Calculated properties

DFT-r2SCAN predicts that Au1 Na1 O8 S2 (space group P21/c) has an elastic constant (C46) of 1.4 GPa.
DFT-r2SCAN gives Cr3 La2 O12 (space group Fddd) an elastic constant (C11) of 174 GPa, an elastic constant (C12) of 40.2 GPa, an elastic constant (C13) of 36.4 GPa, an elastic constant (C22) of 74.0 GPa, an elastic constant (C23) of 60.0 GPa and an elastic constant (C33) of 63.7 GPa.
DFT-r2SCAN gives Ir2 Rh1 Sc3 (space group P4/mmm) an elastic constant (C11) of 258 GPa, an elastic constant (C12) of 126 GPa, an elastic constant (C13) of 126 GPa, an elastic constant (C33) of 261 GPa, an elastic constant (C44) of 76.9 GPa and an elastic constant (C66) of 79.4 GPa.
r2SCAN+rVV10 gives C5H8O5 (space group C2) an elastic constant (C11) of 25.0 GPa, an elastic constant (C12) of 11.1 GPa, an elastic constant (C13) of 17.5 GPa, an elastic constant (C22) of 18.6 GPa, an elastic constant (C23) of 9.3 GPa and an elastic constant (C33) of 35.4 GPa.
DFT-r2SCAN predicts that B4 Cr1 Tb1 (space group Pbam) has an elastic constant (C44) of 215 GPa, an elastic constant (C55) of 213 GPa and an elastic constant (C66) of 232 GPa.
r2SCAN+U predicts that tavorite Fe(SO4)F (space group C2/c) has an elastic constant (C46) of 0.5 GPa.
r2SCAN+rVV10 gives CCl4-III an elastic constant (C46) of -1.1 GPa.
DFT-r2SCAN gives Sr3ScIn4 (space group P4/mmm) an elastic constant (C11) of 51.2 GPa, an elastic constant (C12) of 28.9 GPa, an elastic constant (C13) of 32.2 GPa, an elastic constant (C33) of 51.0 GPa, an elastic constant (C44) of 36.1 GPa and an elastic constant (C66) of 35.7 GPa.